1. UBC (space group Pnma, #62), anion: C: r2SCAN hydrolysis energy (forming CH₄) -3.06 eV per H₂O